## bare Mo(110) surface, band of the bend of SiH bonded to three Mo (the lower in wavenumber of 2 such; 2 modes per cell) at the reacting site after the step Si2H6 → SiH3* + SiH3*, 1.1 nm² per periodic cell
r²SCAN+rVV10 results
remark: such values missed their lab check in r2SCAN+rVV10; the product may have lower forms
intensity-weighted ⟨ν̃_harm⟩: 540 cm^-1
harmonic wavenumber with deuterium substituted for hydrogen: 401 cm^-1

## InAl₃P₄ [No. 215], phosphorus-site bromine (Br_P), ordered alloy, at the chemical-potential limit that minimizes the defect formation energy, μ_Br = -1.55 eV and μ_P = -0.76 eV referenced to the elements
r²SCAN with HSE06 band edges results
remark: not checked against measurements
formation energy at the VBM for charge state +2: -0.43 eV
formation energy at the VBM for charge state +1: 1.57 eV
formation energy at the VBM for charge state 0: 3.52 eV
formation energy with the Fermi level at midgap: 1.97 eV

## non-crystalline In-Ga oxide of metal composition In:Ga = 3:1, H atom (neighbours In at 1.88 Å (which has 4 O), In at 2.07 Å (5 O); nearest O at 2.60 and 2.75 Å) at an O vacancy holding one H (charge +1; as H on metal; the missing O was bonded to 4 In; nearest metals In at 2.0 Å, In at 2.2 Å, In at 2.4 Å, In at 2.6 Å and In at 3.3 Å)
r2SCAN results
remark: such values missed their lab check, which had only other elements; a learned potential made the glass
NQCC C_Q for ²H: 0.043 MHz
EFG asymmetry parameter η: 0.27

## non-crystalline Ga-Zn oxide of metal composition Ga:Zn = 5:1, Ga atom (bonded to 4 O; 3.60 Å from the defect) at an O vacancy holding two H (charge +2; as one H on metal and a hydroxyl; the missing O was bonded to 3 Ga; nearest metals Ga at 1.9 Å, Ga at 2.0 Å, Ga at 2.1 Å, Zn at 3.0 Å and Ga at 3.1 Å)
HSE06 on r²SCAN geometries results
remark: such values missed their lab check; a learned potential made the glass
NQCC C_Q for Ga-71: 15.2 MHz

## MoB [I41/amd]
r²SCAN + spin-orbit coupling results
remark: not checked against measurements
(ρ₀λ)_a, constant mean free path: 9.30 ×10⁻¹⁶ Ω m²
ρ₀λ product along c (constant mean free path approximation): 14.1 ×10⁻¹⁶ Ω m²
ρλ averaged over directions at constant λ: 10.5 ×10⁻¹⁶ Ω m²

## bixbyite indium(III) oxide, indium-site osmium (Os_In), on In bonded to 6 O at 2.18 Å on average, magnetization 2 μB per cell at charge +3 and 3 μB per cell at charge +2, not the lowest-energy form at charge +3
HSE06 results
remark: such values missed their lab check
0 K emission peak width (FWHM) for capture of a CBM electron by the +3 charge state: 0.49 eV

## Pt on Si's site near the interface of pseudomorphic Si0.75Ge0.25 on Si(001), 1.9 Å into the Si from interface 1, at a site bonded to 4 Si, Fermi level at the VBM of Si0.75Ge0.25, against fcc Pt and Si
HISS results
remark: one site in one model; a hybrid's energy for a metal is a doubtful reference; not checked against measurements
E_f (q = +2): 0.64 eV
E_f (q = +1): 0.45 eV
E_f (q = 0): 0.57 eV
E_f (q = -1): 1.33 eV
E_f (q = -2): 2.53 eV

## the reaction Ir(CH2CHCHCH2)* + O* → Ir* + CH2CHCH(CH2)O* on Ir(100)
optB88-vdW//rev-vdW-DF2 results
remark: the same calculation in rev-vdW-DF2 missed its lab check; the saddle is only one stage's, and another may be higher; DFT didn't follow the whole path
barrier height from the separately adsorbed reactants: 1.74 eV